DFT results

| compound | symmetry | functional | result |
|---|---|---|---|
| Ba2TiTaO6 | Immm | r²SCAN+U | formation energy -3.39 eV/atom |
| Ba1 Ge1 Mn1 | No. 129 | r²SCAN | nearest neighbours (Mn–Ge) 2.68 Å; nearest neighbours (Ba–Ge) 3.38 Å |